Computed values

Crystal & Symmetry & Case & Method & Remark & Result \\
\hline
Zr6PdSe2 & No. 189 & (10-10) facet, 19.3 Å slab & HSE06 & - & density of states within about 0.2 eV of the Fermi energy 0.605 states/eV per atom \\
Mg3RhAg2 & - & (101)-oriented film, slab thickness of about 9 Å, indexed in the ordered cell, Ag atoms nearest the surface replaced with Au & PBEsol & - & density of states within about 0.2 eV of the Fermi energy 0.389 states/eV per atom \\
Pd3Ni & - & (0001)-oriented film, approximately 9 Å thick & r2SCAN & - & density of states within about 0.2 eV of the Fermi energy 1.156 states/eV per atom; spin polarization near EF -57.54 %; highest spin magnetic moment among all atomic sites 1.179 Bohr magnetons \\
BaRh2In & No. 194 & - & r2SCAN+D3(BJ)-ATM & - & density of states within about 0.2 eV of the Fermi energy 0.702 states/eV per atom \\
Hf2TiC2 & No. 12 & (001) facet, 11.7 Å slab & r2SCAN & - & density of states within about 0.2 eV of the Fermi energy 0.422 states/eV per atom \\
AlB2-type titanium diboride & - & (10-11) facet, 8.1 Å slab & PBEsol & - & density of states within about 0.2 eV of the Fermi energy 0.247 states/eV per atom \\
Ca2RuSi2 & No. 12 & - & r2SCAN+rVV10 & - & density of states within about 0.2 eV of the Fermi energy 0.482 states/eV per atom \\
VCo4Ga3 & - & (100)-oriented film, approx. thickness: 8 Å, orientation: {110} (parent cubic basis), substitution: Ir for outermost Co & MVS & - & density of states within about 0.2 eV of the Fermi energy 0.489 states/eV per atom \\
thorium mononitride & - & (001)-oriented film, thickness ~13 Å, Zr replacing the outermost Th atoms & r2SCAN & - & density of states within about 0.2 eV of the Fermi energy 0.406 states/eV per atom \\
Ir2ZnAl & No. 225 & (110) facet, 12.7 Å slab & r2SCAN+SOC & doubtful & density of states within about 0.2 eV of the Fermi energy 0.489 states/eV per atom \\
Sc4ZrN4 & I4/m & - & PBEsol & - & density of states within about 0.2 eV of the Fermi energy 0.304 states/eV per atom; Voigt–Reuss–Hill shear modulus 126.5 GPa; Young's modulus E in the Hill approximation 307.1 GPa; elastic stiffness constant C11 351.0 GPa; elastic stiffness constant C12 77.35 GPa; elastic stiffness constant C13 100.1 GPa \\
NiAuIn4 & No. 123 & (101) facet, 3.7 Å slab & AM05 & - & density of states within about 0.2 eV of the Fermi energy 0.633 states/eV per atom \\
Nb3W4Mo & No. 99 & (110) facet, 11.2 Å slab & HSE06 & - & density of states within about 0.2 eV of the Fermi energy 0.575 states/eV per atom \\
Cu7Al & R-3m & (11-20) surface, 3.9 Å film & HSE06 & - & density of states within about 0.2 eV of the Fermi energy 0.255 states/eV per atom \\
W3GeSi5 & - & (110)-oriented film, thickness ~9 Å, Pd replacing the outermost Ge atoms & PBEsol & - & density of states within about 0.2 eV of the Fermi energy 0.530 states/eV per atom \\
Ta2WAl & No. 123 & (110) facet, 9.4 Å slab & r2SCAN+SOC & - & density of states within about 0.2 eV of the Fermi energy 0.684 states/eV per atom \\
TaRh2Zn & No. 139 & (100) facet, 10.2 Å slab & PBEsol & - & density of states within about 0.2 eV of the Fermi energy 0.723 states/eV per atom \\
IrPtGe2 & No. 11 & (001) facet, 6.2 Å slab & PBEsol & - & density of states within about 0.2 eV of the Fermi energy 0.401 states/eV per atom \\
YCuBi2 & No. 129 & (100) facet, 9.0 Å slab & r2SCAN & - & density of states within about 0.2 eV of the Fermi energy 0.420 states/eV per atom \\
Ti2TaNb8 & No. 12 & (110) facet, 8.6 Å slab & HSE06 & - & density of states within about 0.2 eV of the Fermi energy 0.953 states/eV per atom \\
TaRhCoZn & No. 119 & (100) facet, 6.0 Å slab & r2SCAN & - & density of states within about 0.2 eV of the Fermi energy 0.928 states/eV per atom \\
Mg5Sn2 & No. 72 & (110) facet, 13.1 Å slab & OFR2 & - & density of states within about 0.2 eV of the Fermi energy 0.331 states/eV per atom \\
Ti5Cu & Cmmm & (100) surface, 8.0 Å film & HSE12 & - & density of states within about 0.2 eV of the Fermi energy 0.666 states/eV per atom \\
BaMg3Ga2 & No. 12 & (110) facet, 8.8 Å slab & r2SCAN+SOC & - & density of states within about 0.2 eV of the Fermi energy 0.601 states/eV per atom \\